Task: estimate the r²SCAN result for an O atom (bonded to 1 In, 1 Ga and 2 Zn at 1.87 to 2.27 Å) in amorphous InGaZnO4 (cooled at 3 K/ps) (defect-free, quenched sample 3) (remark: such values missed their lab check; a learned potential made the glass).
Answer: ¹⁷O C_Q 2.22 MHz and EFG tensor asymmetry 0.29

Q: What does rev-vdW-DF2 give for the reaction BNB* → BN* + B* on Ir(111)?
A: The N-B separation at the saddle point for the dissociating bond is 2.60 Å, the imaginary frequency of the transition state (magnitude, rigid slab) is 125 cm⁻¹, the q_Bader(ads) at the TS is 0.25 e and the ΔE_ZPE‡ for the forward reaction is -0.03 eV.

Q: What does r2SCAN+rVV10 give for trisilylamine adsorbed on bare Mo(110) (molecular adsorption, coverage 0.89 nm⁻²) (remark: partly dissociated, with a bond stretched by over 18%; at best metastable, as a reacted form is lower in r2SCAN+rVV10)?
A: The adsorption-induced deformation energy of the surface is 0.32 eV, the adsorbate deformation energy is 4.66 eV, the interaction energy (E_int) of the distorted fragments, adsorbate and surface is -10.97 eV and the nonlocal correlation contribution to the adsorption energy (dispersion) is -0.78 eV.

Task: estimate the r2SCAN+rVV10 on rescaled r2SCAN geometries result for interstitial F in TaSi2 (P6222) (another low site, F next to 2 Si and 1 Ta, 1.16 Å from the nearest ideal Si site) (remark: not checked against measurements).
Answer: energy relative to the most stable r2SCAN site (F with 1 Si and 2 Ta neighbors) excluding zero-point energy 0.15 eV

Q: What does PBEsol on HSE06 geometries give for interstitial H (charge +1; 1.2 Å into the amorphous SiO2 from the interface; nearest its centre are H at 0.0 Å, O at 1.0 Å and Si at 2.3 Å) in a stack of SiO2/Si(111) stack (remark: atoms' shifts narrowly missed their lab check; one small model of the interface; a lower structure may be missing)?
A: The defect-induced Si 2p BE shift in the initial-state approximation (one atom, 3.5 Å from the defect center) is 0.50 eV, the initial-state Si 2p BE shift due to the defect for the atom with the lower of 2 distinct values 3.7 Å from its center is 0.46 eV and the initial-state Si 2p BE shift due to the defect for the atom with the higher of 2 distinct values 3.7 Å from its center is 0.68 eV.

Task: estimate the r2SCAN+rVV10 result for polar orthorhombic (Pca21) ZrO2 with Sc on 6.25% of the cation sites and compensating vacancies on 1.56% of the O sites ((111) film at +2% biaxial strain, one quasi-random Zr30Sc2O63 cell, single domain, axis 1 the long one and 3 along the polarization as counted from fluorite) (remark: not checked against measurements).
Answer: effective d33 of a film clamped by its substrate, along the film normal 1.16 pm/V

Q: What does r2SCAN on HSE06 geometries give for the complex formed by a vacant Al site and Al-site C in α-Al2O3 (R-3c) (charge +1, spin 3/2, about C1 symmetry, nucleus: Al with 6 O at 1.83 to 1.98 Å, 1.87 Å from the atom with the most spin) (remark: a state with opposed spins is lower; the ground state is unsure; the isotropic part lacks core polarization)?
A: The isotropic component of the aluminum-27 hyperfine interaction is -7.99 MHz and the axial hyperfine coupling constant b of ²⁷Al with A∥ = a + 2b is 0.30 MHz.

Q: What does RPBE give for hcp Ru (10-12)[1-210] symmetric tilt grain boundary containing Al (1 solute atom per 0.69 nm²) (remark: only its sign in r2SCAN was checked against measurements)?
A: The Rice-Wang change in cleavage work per impurity atom (negative when embrittling), impurity left in place on cleavage is -0.23 eV.

Q: What does optB88-vdW//rev-vdW-DF2 give for Rh(s) growth from the gas-phase reactants Rh(CH2CHCH2)3 + 18 H2O with 9 CO2 and 51/2 H2 as gaseous by-products (remark: this method missed its lab check, putting depositions too far uphill)?
A: The electronic energy change of the reaction, ΔE is 6.48 eV, the Δ_rG at 200 °C, p_i = 1 bar for every gas is -5.84 eV, the Δ_rG at 300 °C, p_i = 1 bar for every gas is -7.48 eV and the Δ_rG at 400 °C, p_i = 1 bar for every gas is -9.19 eV.

Q: What does transition-state theory on CCSD(T)//PBE0-D3(BJ) give for the gas-phase reaction Rh(OAc)3 + H2 → RhH(OAc)2 + AcOH (remark: not checked against measurements; oxidative addition wasn't searched)?
A: The decadic logarithm of the rate per molecule (s⁻¹) at T = 200 °C with 100 Pa of the co-reactant is -3.8, the decadic logarithm of the rate per molecule (s⁻¹) at T = 300 °C with 100 Pa of the co-reactant is -2.3 and the decadic logarithm of the rate per molecule (s⁻¹) at T = 400 °C with 100 Pa of the co-reactant is -1.2.

Task: estimate the rev-vdW-DF2 result for CH2NH* decomposition to CH2* + NH* on an Si-terminated PtSi(011) slab with axes labelled so that b < a < c (remark: not checked against measurements; the surface itself rearranges).
Answer: reaction energy at infinite separation of the adsorbed species 0.79 eV

Task: estimate the transition-state theory with Eckart tunneling on PBE0-D3(BJ)//ωB97X-D3(BJ) result for the formation of MoO(NH2NH)(OH)Br2 from MoO2Br2 and N2H4 via gas-phase addition (remark: not checked against measurements; may be far slower at low pressure).
Answer: log10 of the high-pressure-limit rate constant (cm³ molecule⁻¹ s⁻¹) at 100 °C -21.5, log10 of the high-pressure-limit rate constant (cm³ molecule⁻¹ s⁻¹) at 200 °C -20.3, log10 of the high-pressure-limit rate constant (cm³ molecule⁻¹ s⁻¹) at 300 °C -19.4 and log10 of the high-pressure-limit rate constant (cm³ molecule⁻¹ s⁻¹) at 400 °C -18.7

Task: estimate the HSE06-D3(BJ)//r2SCAN+rVV10 result for the reaction H* + H* → H2(g) (recombinative desorption; both atoms leave one Si atom) with both atoms from the first of two neighbouring top atoms that aren't dimerised (SiH-H and SiH-H) on H-covered Si(001)-2×1, strained by +3.0% in its plane (2.51 nm² cell) (remark: not checked against measurements).
Answer: energy change of reaction, final state = separated products 1.83 eV and surface reaction energy excluding product desorption 1.85 eV

Task: estimate the optB88-vdW//rev-vdW-DF2 result for CCHCHCHCC* dissociation to CHCHCHC* + C2* on Si-terminated WSi2(112) (tetragonal phase) (remark: the same calculation in rev-vdW-DF2 missed its lab check).
Answer: activation barrier relative to the adsorbed reactant 1.75 eV

Q: What does rev-vdW-DF2 give for the reaction Sc(N(CH3)2)2* → Sc(N(CH3)2)* + N(CH3)2* on Al/Sc-terminated Al3Sc(111) (remark: this method missed its lab check)?
A: The activation barrier relative to the adsorbed reactant is 1.03 eV.

Q: What does transition-state theory on CCSD(T)//PBE0-D3(BJ) give for the gas-phase reaction SiMe3(NMe2) + H2O → SiMe3(OH) + HNMe2 (remark: not checked against measurements; the barrier from the reactants' complex may be much higher)?
A: The decadic logarithm of the rate per molecule (s⁻¹) at T = 200 °C with 100 Pa of the co-reactant is -7.6, the decadic logarithm of the rate per molecule (s⁻¹) at T = 300 °C with 100 Pa of the co-reactant is -5.9 and the decadic logarithm of the rate per molecule (s⁻¹) at T = 400 °C with 100 Pa of the co-reactant is -4.8.

Task: estimate the transition-state theory on HSE06-D3(BJ)//r2SCAN+rVV10 result for (cyclopentadienyl)tris(dimethylamido)hafnium adsorbed on a full inhibitor layer of butanethiol (bound by BuSH + OH* → C4H9S* + H2O; 3.3 per nm²) on amorphous HfO2 with 6.7 OH per 100 Å² of surface (cell footprint 1.19 nm², gas pressure set to 10 Pa) (remark: not checked against measurements; one patch of a glass that a learned potential made; with estimated vibrations).
Answer: common logarithm of the fraction of sites occupied by the intact molecule at equilibrium at 250 °C, disregarding reactions -7.6

Q: What does rev-vdW-DF2//r2SCAN+rVV10 give for the reaction Ru(tmm)(CO)3 → Ru(tmm)(CO)2* + CO (Ru(tmm)(CO)3 = tricarbonyl(trimethylenemethane)ruthenium) at a full inhibitor layer of HCOOH (bound by HCOOH + NH2* → CHO2* + NH3; 4.3 per nm²) on amorphous Si3N4 with 4.3 NH2 and 4.3 NH per nm² (1.16 nm² cell) (remark: not checked against measurements; an unconfirmed saddle; its edge-sharing tetrahedra may be unusually reactive; one patch of a glass that a learned potential made; the slab has a lower form)?
A: The energy of the transition state with respect to the separated reactants is 1.21 eV, the barrier height measured from the adsorbed state is 1.75 eV and the inhibitor-induced shift in transition-state energy (inhibited minus uninhibited surface, each at its best site) is 0.23 eV.

Q: What does LC-ωPBE-D3(BJ)/SMD//B3LYP-D4 with no outer waters give for the aqueous conversion of [Bi(OH)2(H2O)4]⁺ (roughly octahedral, singlet) to [Bi(OH)2(H2O)2]⁺ (seesaw, singlet) (balanced with H2O(l)) (remark: not checked against measurements)?
A: The ΔG°(25 °C) is -20.0 kJ/mol.

Task: estimate the LDA on r2SCAN+rVV10 geometries result for a free-standing (100) slab of nonpolar orthorhombic (Pbcn) ZrO2 with 2 cation layers (indices in the a, b, c = 5.0, 5.6, 5.2 Å setting, adsorbate-free) (remark: not checked against measurements).
Answer: bulk energy difference ΔE, parent phase minus monoclinic (P21/c) phase 198.1 meV per cation

Task: estimate the r2SCAN-D4//ωB97X-D3(BJ) result for gaseous Rh(NMe2)3 (name: tris(dimethylamido)rhodium) (remark: not checked against measurements; a structure keeps a stray imaginary mode).
Answer: IE_ad 6.42 eV

Q: What does r2SCAN+rVV10 give for AlN (wurtzite), Ca content 12.5% and Si content 12.5% of cation sites (zero stress, single Al36Ca6Si6N48 SQS, monodomain state)?
A: The clamped-ion contribution to the piezoelectric constant e33 is -0.44 C/m², the e33^int is 1.85 C/m² and the C33 (clamped-ion) is 442 GPa.

Q: What does r2SCAN+rVV10 give for the reaction O-H* + SiH(NMe2)3 → O-SiH(NMe2)2* + HNMe2 (first ligand exchange) on hydroxylated α-cristobalite SiO2(101) with 4.9 single silanols per nm² (1.63 nm² simulation cell)?
A: The Si-O internuclear distance across the new bond in the optimized product structure is 1.64 Å.

Q: What does B2GP-PLYP-D3(BJ)//ωB97X-D3(BJ) give for the gas-phase dissociative electron attachment e⁻ + GeMe(OH) → Ge(OH) + CH3⁻ (remark: not checked against measurements)?
A: The reaction threshold energy from thermochemistry at 0 K is 2.79 eV.

Task: estimate the r²SCAN result for an O vacancy filled by one H in amorphous In-Ga-Zn oxide, In:Ga:Zn atomic ratio 2:3:1 (charge -1, H coordinated by Ga at 1.60 Å and In at 2.20 Å, nearest-neighbour O of H at 2.34 Å) (remark: a learned potential made the glass; this method's wavenumbers just missed their lab check).
Answer: harmonic ν_max of H 1783 cm⁻¹ and Bader net charge on hydrogen -0.48 e

Q: What does r2SCAN+rVV10 give for TiCl4 on the clean TiO2-terminated tetragonal SrTiO3(001) surface (molecular adsorption, coverage 0.83 nm⁻²) (remark: partly dissociated, with a bond stretched by over 18%; the real surface's reconstruction is left out; at best metastable, as a reacted form is lower in r2SCAN+rVV10; a bond of the surface opens)?
A: The adsorption-induced deformation energy of the surface is 5.10 eV, the adsorbate deformation energy is 4.81 eV, the interaction energy (E_int) of the distorted fragments, adsorbate and surface is -13.09 eV, the nonlocal correlation contribution to the adsorption energy (dispersion) is -0.49 eV, the zero-point energy change upon adsorption (ΔZPE) is 0.04 eV and the top harmonic vibrational wavenumber of the adsorbate is 772 cm⁻¹.

Task: estimate the harmonic transition-state theory on RPBE//rev-vdW-DF2 result for the decomposition of chemisorbed or physisorbed SiI4 to surface-bound SiI3 and I on Co/Si-terminated CoSi(100) (remark: an adsorbate has partly split; further bonds break past the saddle).
Answer: decadic logarithm of the forward rate coefficient in s⁻¹ at 200 °C 12.4, decadic logarithm of the forward rate coefficient in s⁻¹ at 300 °C 12.4 and decadic logarithm of the forward rate coefficient in s⁻¹ at 400 °C 12.4

Task: estimate the RPBE//PBE0-D3(BJ) result for the gas-phase reaction Al(Me-amd)I2 → Al(Me-amd)I + I (Me-amd: N,N'-dimethylacetamidinate) (remark: not checked against measurements).
Answer: enthalpy change for the reaction at 298 K 313.2 kJ/mol

Q: What does GGA-PBEsol give for layered hexagonal (held flat) AlN with Ti on 4.17% of the cation sites and C on 4.17% of the anion sites (stress-free, one quasi-random Al46Ti2C2N46 cell) (remark: not checked against measurements)?
A: The energy above the wurtzite phase is 160.7 meV per formula unit.

Task: estimate the optB88-vdW//rev-vdW-DF2 result for *CH3NH → *CH2NH + *H on Mo5Si3(110) (Si-terminated) (remark: the same calculation in rev-vdW-DF2 missed its lab check).
Answer: activation barrier relative to the adsorbed reactant 1.80 eV

Task: estimate the ωB97M-V with measured sublimation enthalpies and rev-vdW-DF2's formation energy of the solid result for the reaction Ni(PF3)4(g) + SiCl4(g) + 2 H2(g) → NiSi(s) + 4 PF3(g) + 4 HCl(g) (remark: this method missed its lab check).
Answer: heat of reaction at 298 K (ΔH) 3.05 eV

Task: estimate the r2SCAN+rVV10 result for a RhAl/Hf0.5Zr0.5O2/RhAl capacitor (polar Pca2_1 (001) film, (110) electrodes, short-circuited) (8-cation-layer film, cation-ordered, RhAl electrodes (CsCl structure) strained to the film's lattice, monodomain, sharp interfaces, polarization referenced to the cubic fluorite phase) (remark: not checked against measurements).
Answer: out-of-plane zero-field polarization of the structure at the film center, relative to cubic fluorite 60.7 μC/cm², dielectric displacement at the film centre 61.8 μC/cm², out-of-plane strain ε_33 at the film's midplane (reference: bulk at the same in-plane lattice) -0.3 % and mean out-of-plane polar cation–anion displacement δ_z in the bulk crystal 0.29 Å